First-principles data

LAK + Boltzmann transport predicts that MnP-type NiSi(010) with 7.9 O atoms per nm², deposited at random and annealed (mean of 2 samples, 114 Å² surface cell) (remark: the same calculation in r2SCAN missed its lab check on pure metals) has a diffusivity of surface scattering, 1 - p (0 if perfectly specular) of 0.801, a thickness-normalized surface resistivity contribution, Δρ·t per surface, thick film, current-direction average of 17.43 μΩ cm nm, a Δρ·d per surface, thick-film limit, I ∥ [100] of 14.25 μΩ cm nm and a Δρ·d per surface, thick-film limit, I ∥ [001] of 20.60 μΩ cm nm.
B2GP-PLYP-D3(BJ)//ωB97X-D3(BJ) gives the gas-phase dissociative electron attachment e⁻ + Ti(MeCp)Br3 → Ti(MeCp)Br2⁻ + Br (remark: not checked against measurements) a thermochemical threshold at 0 K of 1.92 eV.
RPBE gives diffusion of the Si self-interstitial along the coincidence interface of C54 TiSi2(001) with bcc Ta(110) (matched at 6:15 surface cells, rotated by 10.7°, Ta strained by 1.6% and 0.2%, with a the shortest axis and c the longest) (remark: the same calculation in r2SCAN missed its lab check; an idealized interface; metastable, as the host can rebuild around the defect; may depend on the cell's width) a migration energy along [110] of 1.12 eV, a migration energy in the plane, orthogonal to [110] of 1.12 eV, a lowest-direction migration energy relative to bulk of 1.03 eV and a migration barrier in the easiest direction minus the bulk's, plus the segregation energy of -0.78 eV.
r2SCAN+rVV10 gives α-PbO2-type TiO2 with 4 Sc for Ti and 4 Sb for Ti in 8 formula units (lowest arrangement found, stress-free) (remark: this method missed its lab check; these methods wrongly put other TiO2 phases below rutile; the α-PbO2-type cell's phonons weren't tested) an energy difference ΔE relative to the rutile structure of -18.0 meV per formula unit.
r2SCAN+rVV10 on r2SCAN geometries gives one impact of a neutral 15 eV He atom on clean (100)-oriented tungsten surface (incident along the normal, on a line that passes 1.45 Å from W at the top and 1.70 Å from W at the top, slab at 0 K, at the moment of the greatest force on the projectile) (remark: not checked against measurements; one trajectory, not a mean) a potential energy with respect to the substrate at rest and the projectile at infinite separation of 13.47 eV.
r2SCAN+rVV10 gives a surface Ru atom (bonded to 9 Ru, and to F of the adsorbate; 1.2 Å below the adsorbate-free surface's top heavy atom) beside intact adsorbed ClF3 on Ru(0001) surface with a 1/4 ML p(2×2) oxygen adlayer in hcp hollow sites (adsorption density 0.99 nm⁻²) (remark: partly dissociated, with a bond stretched by over 18%; at best metastable, as a reacted form is lower) a shortest Ru–Ru bond of 2.57 Å, a longest Ru-Ru bond distance of 2.73 Å and a Ru(surface)-F(adsorbate) bond distance of 2.05 Å.
HSE06 ΔSCF on r2SCAN+rVV10 geometries predicts that a surface In atom (bonded to 4 O, and to Cl of the adsorbate; 1.0 Å below the adsorbate-free surface's top heavy atom) beside reacted MoO2Cl2 (split into ClMoO2 (on In and O) and Cl (on In)) on bare (111) slab of bixbyite-phase In$_{2}$O$_{3}$ (adsorption density 0.56 nm⁻²) (remark: its lab check passed, but had no case like this; its calibration, in a metal, may not carry over; other products may be lower) has an In 3d5/2 binding energy (referenced to the vacuum level of the adsorbate-free surface, calibrated to one measured line) of 449.97 eV.
r2SCAN with HSE06 band edges gives the C interstitial (C$_{i}$) in hexagonal La$_{2}$O$_{3}$ (remark: a lower state may be missing; a further charge may be stable) a highest stable charge state of 4 e and a minimum stable charge q$_{min}$ of -2 e.
harmonic transition-state theory on r2SCAN+rVV10//rev-vdW-DF2 gives the reaction TaH(Cp)* → Ta(Cp)* + H* on N-terminated ε-TaN(10-11) (remark: the same calculation in rev-vdW-DF2 missed its lab check on barriers) a base-10 logarithm of the forward reaction rate constant in s⁻¹ at 200 °C of 7.5, a base-10 logarithm of the forward reaction rate constant in s⁻¹ at 300 °C of 8.5, a base-10 logarithm of the forward reaction rate constant in s⁻¹ at 400 °C of 9.2 and a log10 of the reverse rate coefficient in s⁻¹ per surface site at 300 °C, for unit coverages of the reacting species of 7.8.
r2SCAN + one-dimensional multiphonon theory with HSE06 coupling gives Pd at the Hf position (PdHf) in monoclinic HfO$_{2}$ (μ$_{tot}$(q = -1) = 1 μB, μ$_{tot}$(q = -2) = 0 μB, q = -2 in a metastable atomic configuration) (remark: a lower electronic state was found; the host also self-traps holes; from an extrapolated curve; other routes probably dominate; such values missed their lab check badly, and real capture can be far faster) a hole trapping cross-section at 300 K, direct multiphonon mechanism, trap charge -2 before capture of 1.2e-21 cm².
PBE0-D3(BJ)//ωB97X-D3(BJ) predicts that the gas-phase dissociative ionization e⁻ + InEtCl → InEt⁺ + Cl + 2 e⁻ (remark: not checked against measurements) has a thermochemical threshold at 0 K of 9.80 eV.
LAK on r2SCAN geometries predicts that an O atom (bonded to 1 In and 3 Zn at 1.93 to 2.11 Å) in amorphous In-Ga-Zn oxide (In:Ga:Zn = 1:1:2) (defect-free, quenched sample 6) (remark: such values missed their lab check; a learned potential made the glass) has a ¹⁷O quadrupolar coupling constant C_Q of -2.53 MHz.
GGA-PBEsol gives tellurium-doped HfO$_{2}$ in the polar Pca2_1 phase, Te on 3.12% of cation sites (0 GPa, one Hf$_{31}$TeO$_{64}$ quasirandom supercell, spatially uniform +P to −P switching, tetragonal pathway) (remark: not checked against measurements) a polarisation switching barrier of 84.5 meV per formula unit, an energy of the switched state relative to the initial state, with the dopant sites unchanged of 0.1 meV per formula unit and a P$_{s}$ along c (ΔP/2) of 52.3 μC cm⁻².
DD-PBE0 on HSE06 geometries predicts that Pt on Zn's site in wurtzite ZnO in P63mc (charge +1, spin 1/2, about Cs symmetry, nucleus: O with 4 Zn at 1.97 to 1.98 Å, 5.2 Å from the atom with the most spin, mean of 2 alike) has an e²qQ/h for ¹⁷O of 0.15 MHz and a spin density integrated over the atom's Voronoi cell of 0.007 electrons.
scalar-relativistic CCSD(T) gives an isolated Sc⁰–Sb⁰ atom pair (ΔE = E$_{pair}$ − ΣE_atom, lowest electronic state identified) (remark: not checked against measurements) an interaction potential at an internuclear distance of 1.2 Å of 78.90 eV, an interaction potential at an internuclear distance of 1.3 Å of 53.38 eV, an interaction potential at an internuclear distance of 1.4 Å of 36.01 eV, an interaction potential at an internuclear distance of 1.5 Å of 24.16 eV, an interaction potential at an internuclear distance of 1.6 Å of 16.10 eV and an interaction potential at an internuclear distance of 1.8 Å of 6.608 eV.
DFT-LDA predicts that ZrO$_{2}$ (polar orthorhombic Pca2₁) doped with Gd on 12.5% of the cation sublattice and charge-balanced by vacancies on 3.12% of O sites (one Zr$_{28}$Gd$_{4}$O$_{62}$ quasi-random supercell as a single-domain (111) film, equibiaxial strain of 0%, Voigt axes set with 1 on the long axis and 3 on the polarization vector counted from the fluorite structure) (remark: not checked against measurements; a more distorted form of the stress-free polar phase is lower) has an elastic modulus C44 of 64 GPa, an elastic modulus C55 of 63 GPa and an elastic modulus C66 of 96 GPa.
ωB97X-D3(BJ) predicts that the pre-reaction complex of the gas-phase protolysis MoO$_{2}$I$_{2}$ + N$_{2}$H$_{4}$ → MoO$_{2}$(NH$_{2}$NH)I + HI (spin singlet) has a H-I internuclear distance for the bond formed in going from reactants to products of 2.87 Å and a hydrogen-iodine bond order from Mayer analysis for the bond that the reaction forms of 0.00.
RPBE//rev-vdW-DF2 gives the reaction cyclo[C(CH2CH3)CH2CH2CHCH]* → EtCpH* + H* on Al/Ni-terminated NiAl(110) (EtCpH: 1-ethylcyclopentadiene) an activation barrier relative to the adsorbed reactant of 0.57 eV.
r2SCAN-D4//ωB97X-D3(BJ) predicts that the reactant complex of the gas-phase reaction CH3CH2OH + cyclo[OSiH2OSiH2OSiH2OSiH2] → CH3CH2OSiH2OSiH2OSiH2OSiH2OH (singlet; second reactant: a molecular model of a siloxane ring of four Si; surface modeled: silica) (remark: not checked against measurements) has a H(298 K) − ΣH(free reactants, 298 K) of -29.7 kJ/mol.
r²SCAN gives the Σ85 (920)[001] symmetric tilt grain boundary in fcc Al (remark: this method missed its lab check) a grain boundary formation energy of 0.684 J/m² and a V$_{exc}$ per unit area of 0.42 Å.
r2SCAN with spin–orbit coupling gives MoPt$_{2}$ in #71 (remark: not checked against measurements; the lattice has imaginary phonons at 295 K in one or more functionals) a combined area of the spin-up and spin-down Fermi surfaces of 34.1 Å⁻², an average carrier speed at the Fermi level of 5.88 ×10⁵ m/s and a density of states at the Fermi level of 0.613 states/(eV atom).
PBEsol + Boltzmann transport with a constant mean free path predicts that La2Rh2Cd in P4/mbm (r2SCAN structure) (remark: the same calculation in r2SCAN missed its lab check) has an effective carrier density derived from the magnitude of the averaged Hall coefficient at 295 K of 1.69 ×10²² cm⁻³ and a Hall mobility per nm of mean free path at 295 K of 1.56 cm² V⁻¹ s⁻¹.
r2SCAN+rVV10 on rescaled PBEsol geometries gives adsorbed H* on the (111) facet of Cu in #225 (vicinal (332) face without reconstruction, 11.7 Å terraces separated by close-packed B ledges (triangular microfacets), one hydrogen atom per 7.6 Å of ledge, H occupying an hcp hollow at the ledge and bonding to 1 ledge and 2 terrace Cu) (remark: not checked against measurements; sensitive to the k-mesh) a relative energy ΔE with respect to the most favorable terrace site of -0.03 eV.
r2SCAN-D4//ωB97X-D3(BJ) predicts that gaseous SiCl (name: chlorosilylidyne radical) (remark: this method's mean absolute error is over its lab check's limit) has an EA_ad of 1.37 eV.
ωB97X-D3(BJ) gives the gas-phase oxidative addition Rh(MeCp) + NH3 → RhH(MeCp)(NH2) an entropy of activation at 298 K and 1 bar relative to the separated reactants on the triplet path of -142.5 J/(mol K) and a zero-point vibrational energy (ZPVE) contribution to the enthalpy of activation from the isolated reactants on the triplet surface of -5.7 kJ/mol.
HSE predicts that interstitial Cd in diamond cubic Si in Fd-3m (charge +1, spin 1/2, about Td symmetry) (remark: this charge is never the stable one; probably depends on the cell's size) has a summed spin population Σρ(Cd) of 0.15 electrons and a summed spin population Σρ(Si) of 0.85 electrons.
ωB97X-D3(BJ) predicts that gaseous SnH2(PH3) (name: dihydrido(phosphine)tin) has an energy of zero-point vibrations of 1.062 eV, a lowest harmonic vibrational wavenumber of 119 cm^-1 and a highest vibrational frequency in the harmonic approximation of 2519 cm^-1.
TASK gives ZrCo$_{2}$Si$_{2}$ in #139 (remark: not checked against measurements) a ballistic-limit conductance per cross-sectional area, current crossing the (001) plane of 0.735 ×10¹⁵ S/m², a ballistic-limit conductance per cross-sectional area, current crossing the (100) plane of 0.497 ×10¹⁵ S/m², a ballistic-limit conductance per cross-sectional area, current crossing the (110) plane of 0.481 ×10¹⁵ S/m², a ballistic-limit conductance per cross-sectional area, current crossing the (101) plane of 0.534 ×10¹⁵ S/m², a ballistic-limit conductance per cross-sectional area, current crossing the (111) plane of 0.508 ×10¹⁵ S/m² and a ballistic conductance per area, mean over all planes of 0.585 ×10¹⁵ S/m².
ωB97M-V/C-PCM//B3LYP-D4 gives aqueous Ge-O scission with the HF/H$_{3}$O⁺ pair as the etchant (Ge(OH)$_{2}$F-OGe(OH)$_{3}$ cluster for GeO$_{2}$) (associative reaction path, 1 M etchant as a preformed complex, 3 added explicit waters) (remark: this method missed its lab check) a free energy of the pre-reaction complex with respect to the isolated reactants at 25 °C of 32.9 kJ/mol, a Gibbs free energy change at 25 °C from the separated reactants to transition state 1 (Ge-F bond-forming step) of 31.6 kJ/mol, a Gibbs free energy of the first intermediate (adduct) relative to the separated reactants at 25 °C of 20.1 kJ/mol, a Gibbs free energy change from the isolated reactants to the second transition state (hydrogen transfer) at 25 °C of 7.7 kJ/mol, a second-intermediate free energy referenced to the free reactants (adduct, 25 °C) of 3.4 kJ/mol and a Gibbs free energy of the product complex relative to the separated reactants at 25 °C of 4.1 kJ/mol.
LC-ωPBE-D3(BJ)/SMD//B3LYP-D4 predicts that OH⁻ attack with Si–N bond breaking at the SiF$_{2}$-NH site of a SiF$_{2}$NH(SiH$_{2}$NH)$_{2}$ ring cluster representing silicon nitride in aqueous medium (associative alternative to the lowest reaction path identified, at 1 M etchant with 3 more explicit waters) (remark: this method missed its lab check; ωB97M-V's Si-N barriers are far below those from measured etch rates) has a Gibbs free energy of activation ΔG‡ at 25 °C for the greatest climb from the reactants or any previously reached minimum of 62.1 kJ/mol.
rev-vdW-DF2 predicts that Rh(cyclo[CCHCHCHCH]) adsorbed on Si-terminated MnP-type RhSi(011) (axes b < a < c) has a Bader net charge Q$_{ads}$ of -0.86 e, a work function shift on adsorption at 1 adsorbate per 1.58 nm² of -0.42 eV and a top harmonic vibrational frequency of the adsorbed species of 3155 cm^-1.
GGA-PBEsol gives the [11$\bar{2}$]-oriented open step edge on the (111) face of Ir in #225 (one atomic layer in height, derived from (465) without reconstruction, steps separated by terraces of width 13.6 Å) a reduction in step energy per period due to relaxation of 313 meV, an excess broken bonds over the flat terrace per repeat unit of the step edge (bond length ≤ 3.25 Å) of 4, a step-edge repeat length of 4.70 Å and a height of the surface step of 2.21 Å.